Simulation summary

* indium phosphate (P3₁21, No. 152), under +3% shear between [11̄00] and [112̄0]: r2SCAN+rVV10 (remark: doubtful) direction-averaged hole mass mh (harmonic mean) 3.562 m_e